First-principles data

Formula, Space group, Theory, Result
In2FeLi3O6, C2/m, r2SCAN+U, calculated minimum vertical gap between the valence and conduction bands 2.68 eV
ordered In0.75Al0.25As, P-43m, r2SCAN+rVV10, B_0 25 GPa